amorphous InGaZnO4 (cooled at 3 K/ps), O atom (bonded to 3 In and 1 Ga at 2.02 to 2.29 Å), defect-free, quenched sample 8 by HSE06 on r2SCAN geometries (remark: such values missed their lab check; a learned potential made the glass) → nuclear quadrupole coupling constant C_Q of ¹⁷O 3.33 MHz